Simulation summary

Q: What does rev-vdW-DF2 give for ordered Hf0.5Zr0.5SSe in Cm, #8 (uniaxial strain ε = +1% along [010])?
A: The theoretical smallest direct gap is 0.534 eV.

Q: What does hybrid DFT (HSE06) give for In2Al5Sb4As3 in R3m, #160?
A: The theoretical smallest direct gap is 1.044 eV.